[HSE06 on r2SCAN+rVV10 geometries] tetragonal polymorph of HfO2 (P42/nmc) with 3.12% of its cation sites taken by Al and 3.12% by P, σ = 0, single SQS configuration, Hf30AlPO64 (remark: the same calculation in r2SCAN+rVV10 missed its lab check; a more distorted form of the stress-free polar phase is lower; the tetragonal cell is distorted, and is tetragonal only on average): energy relative to the polar orthorhombic Pca2_1 phase = -21.7 meV per formula unit
[DFT-HSE06] zinc-blende SiGe, interstitial Co atom (Co_i), an ordered alloy, charge 0, spin 3/2, about Td symmetry, nucleus: Ge with 4 Si at 2.40 to 2.43 Å and 1 Co at 2.80 Å, 2.8 Å from the atom with the most spin, mean of 6 alike: net unpaired spin inside the atomic Voronoi polyhedron = 0.000 electrons, s-projected spin magnetization within the atom's PAW sphere = 0.005 electrons, local p-channel spin population (PAW-sphere projection) = -0.009 electrons, d contribution to the site's PAW-sphere spin magnetisation = 0.004 electrons
[DFT-r2SCAN] NbN (space group P-6m2), C trapped at a vacancy of N, C coordinated by 6 Nb and 2 N (remark: not checked against measurements): ZPE-uncorrected E_bind(C_i–vacancy) with attraction taken as positive = 8.04 eV, E_bind(C_i–vacancy) incl. ZPE (attraction positive) = 8.07 eV
[r2SCAN+rVV10] free-standing (101) slab of polar orthorhombic (Pca21) Hf0.5Zr0.5O2 with 8 cation layers, 1 O²⁻ per 74 Å² in excess on the positive surface with an equal deficit on the negative surface, 1×2 cell, Hf and Zr occupying alternate planes, polar along c (remark: not checked against measurements; the k-mesh can miss a band edge): bulk-based EA of the positively polarized surface = 2.58 eV, depth of the bulk conduction band minimum below the vacuum level of the negative polar face = 1.89 eV
[LAK on r2SCAN geometries] a-InGaO (In:Ga = 2:1), O atom (bonded to 2 In and 1 Ga at 1.92 to 2.13 Å) (the higher in coupling of 2 such), defect-free, melt-quenched sample 3 (remark: such values missed their lab check; a learned potential made the glass): oxygen-17 quadrupolar coupling C_Q = 4.35 MHz
[harmonic transition-state theory on r2SCAN+rVV10//rev-vdW-DF2] the reaction SiH4* → SiH3* + H* on Si-terminated NbSi2(10-12) precovered with 7.8 CH3 per nm², 1.53 nm² cell (remark: the same calculation in rev-vdW-DF2 missed its lab check on clean surfaces' barriers; the surface itself rearranges; the layer rearranges into a higher form than its reference, and a lower one may exist; may include a further rebuilding of the surface; any barrier to entering the layer is left out): log₁₀ of the reaction probability per gas-surface collision at 300 °C, without blocking by the layer = -1.1
[HSE06 on r2SCAN geometries] Ce-doped InGaZnO4 (R3m, 11.1% of Zn sites substituted, 1.4×10²¹ cm⁻³), crystal with separate Ga and Zn layers, neutral dopants in a periodic supercell, undoped r2SCAN lattice parameters, without SOC (remark: this method missed its lab check): optical effective mass along the c axis (undoped host, rigid bands, same electron concentration) = 0.534 m0, conductivity effective mass perpendicular to c (pristine host, rigid-band model, same electron density) = 0.424 m0
[r2SCAN+rVV10] Si DB with Si_2O backbonding near the Al2O3/Si(001) interface, 0.6 Å into the Si from interface 2, the lower (001) face of Si against Al2O3, total charge 0, reaction: Si-H + H′2 → Si-H′ + HH′ (remark: one path at one site in one model; the same calculation in HSE06 missed its lab check): reactant-state energy measured from the neutral passivated site and a gas-phase H2 molecule at infinite separation = 0.08 eV, energy of the activated complex (ref. charge-neutral passivated site alone and free H2) = 2.04 eV, FS energy vs. lone neutral passivated center and H2(g) = 0.07 eV
[DFT-r2SCAN] amorphous In-Zn oxide (In:Zn = 1:2), O vacancy holding two H (charge 0) (remark: not checked against measurements; a learned potential made the glass; with the core hole its sign may differ; some sites include a lasting rearrangement of the glass): ΔBE(O 1s) (initial state, with defect minus without for the same atoms, mean over O at r ≤ 4 Å from the defect, 8-site average) = -0.02 eV, initial-state O 1s binding energy shift (averaged over O atoms within 4 Å of the defect, relative to the same atoms in the defect-free structure, minimum of 8 sites) = -0.13 eV, initial-state ΔE_B(O 1s) (mean for the defect's O neighbors within 4 Å, referenced to the same atoms in the defect-free cell, highest of 8 sites) = 0.08 eV, 1σ spread over 8 sites of the initial-state O 1s core-level shift, site-averaged over O atoms within 4 Å of the defect, relative to those atoms without the defect = 0.08 eV
[RPBE//rev-vdW-DF2] TiCl4* → TiCl3* + Cl* on Si-terminated C54-TiSi2(111) with preadsorbed N(CH3)2 at 3.7 nm⁻², slab cell with a surface area of 1.36 nm² (remark: the surface itself rearranges; the layer rearranges into a higher form than its reference, and a lower one may exist): intrinsic activation energy of the surface step, from the adsorbed reactant = 2.70 eV, transition-state level on the energy profile, with the gas-phase reactant as zero = 2.66 eV
[DFT-r2SCAN] AlN, Ge–Zr complex (Ge_Al–Zr_Al), charge 0, atom: Ge with 3 N at 1.96 to 1.98 Å, part of the defect: ground-state Bader charge of Ge = 1.03 e
[harmonic transition-state theory on optB88-vdW//rev-vdW-DF2] surface reaction HCOOH_ads → HCOO_ads + H_ads on Mo(110) with 4.5 × 10¹⁴ cm⁻² of preadsorbed N(CH3)2, slab cell with a surface area of 1.12 nm² (remark: the same calculation in rev-vdW-DF2 missed its lab check on clean surfaces' barriers; the layer rearranges into a higher form than its reference, and a lower one may exist; the barrier may be too high, as the path starts above the reactants' lowest state): log10 of the forward rate coefficient in s⁻¹ at 200 °C = 10.1, log10 of the forward rate coefficient in s⁻¹ at 300 °C = 10.7, log10 of the forward rate coefficient in s⁻¹ at 400 °C = 11.2
[r2SCAN+rVV10] clean TiN(100), reaction BCl3 → BCl2* + Cl* (dissociative adsorption), in-plane supercell area 1.16 nm²: transition-state interatomic distance of the B–Cl bond broken in the reaction = 2.53 Å, lower bound on the imaginary mode frequency at the first-order saddle point = 127 cm-1
[DFT-r2SCAN] low-density amorphous structure of InGaZnO4 at 4.75 grams per cubic centimetre, Zn atom (bonded to 4 O; 3.20 Å from the defect) at two interstitial H from a split H2 (charge 0; as one H on metal and a hydroxyl; the metals nearest to either H are Zn at 1.9 Å, In at 1.9 Å, Ga at 2.4 Å, In at 2.5 Å and Zn at 3.2 Å) (remark: such values missed their lab check; a learned potential made the glass): ⁶⁷Zn quadrupole coupling constant (C_Q) = 34.2 MHz, quadrupolar asymmetry parameter η_Q = 0.25
[DD-PBE0 on HSE06 geometries] diamond-cubic Ge (space group Fd-3m), interstitial H, at the measured lattice, charge 0, spin 1/2, about D3d symmetry, nucleus: Ge with 4 Ge at 2.45 Å, 4.02 Å from the atom with the most spin, mean of 12 alike (remark: this charge is never the stable one; probably depends on the cell's size; the isotropic part lacks core polarization): ⁷³Ge isotropic HF parameter a = -7.79 MHz, ⁷³Ge anisotropic hf coupling A_aniso (A∥ = A_iso + 2A_aniso) = 0.03 MHz
[r2SCAN+rVV10] clean W(110) surface, band of the skeletal bend at C bonded to three C and Ru (mixed with the rock of CH3 bonded to C; the highest in wavenumber of 3 such; one mode per cell) at the reacting site after the step Ru(dmbd)(CO)3 → Ru(dmbd)(CO)2* + CO* (dmbd = 2,3-dimethylbutadiene), 1.1 nm² per periodic cell (remark: the product may have lower forms): relative weight of the specified vibration in the band = 48 %